Ag2NiPd9 (P4/mmm), -2% (001) biaxial strain by EAM (force field) → volume 14.7 Å³/atom
Mo3NbS7Se (P3m1) by AM05 → density of states within about 0.4 eV of the Fermi level 0.206 states/eV per atom
Hg4KRbCs6P4 (Cm) by DD-r²SCANH → theoretical band gap 1.70 eV
C20H12N4S4 (C2/c) by PET-MAD-S 1.6+D3(BJ) (machine-learned potential) → bulk modulus 10 GPa